r2SCAN predicts that the (10-11) surface plane of barium tetragermanate (BaGe4O9) in #150 (half a layer of O termination above Ge2O3, from the bulk band edges) has an ionization energy of 7.8 eV.
r2SCAN predicts that the (10-11) surface of Y2RhSi3 in P63/mmc (ending in 3 Si over Rh and 4 Y) has a γ_surf of 1.4 J m-2.